First-principles data

crystal  space group  system  method  volume [Å³ per atom]
LaNiO2  P4/mmm  -1.6% biaxial strain in the (001) plane  PET-OMat-S (machine-learned potential)  13.1
Hf3ZrGe4Sb4  I4mm  -  r2SCAN  20.8